Compound	Space group	Functional	Result
Mo₂FeB₂ (molybdenum iron boride)	No. 127	DFT (r2SCAN)	formation enthalpy -0.45 eV atom⁻¹
PbHgPaBr6	P-31c	r²SCAN+rVV10 shifted to the HSE06 gap	energy at which direct absorption first reaches 1 per micrometre 3.47 eV; calculated absorption edge offset above Eg 0.71 eV; energy at which direct absorption first reaches 10 per micrometre 3.93 eV; linear absorption coefficient (direct transitions, 589 nm) 0.00 per μm; ideal PCE at 0.5 μm absorber thickness (direct transitions only) 1.5 %
TlAlSiO₄	No. 62	DFT (r2SCAN)	electric field gradient Vzz at Tl -4.36 ×10²¹ V/m²; EFG asymmetry parameter η at the Tl site 0.27; electric field gradient Vzz at Al 0.59 ×10²¹ V/m²; EFG asymmetry parameter η at the Al site 0.25; abs(CQ) for Al 2.11 MHz; highest zero-field quadrupole resonance frequency of the Al nuclei 0.625 MHz
Li2MgNpSe4	P2/m	DFT (r2SCAN)	occupation n_6d per Np atom 2.3; occupation n_5f per Np atom 4.0; centre of gravity of the occupied Np 5f states with respect to the top of the valence band -0.83 eV; occupation n_4p per Se atom 4.9; centre of gravity of the occupied Se 4p states with respect to the top of the valence band -1.93 eV